Simulation summary

[MS2] Ti2HfCN2 (P-3m1), on the lattice of Ti2VCN2: density of states within about 0.2 eV of the Fermi energy = 0.292 states/eV per atom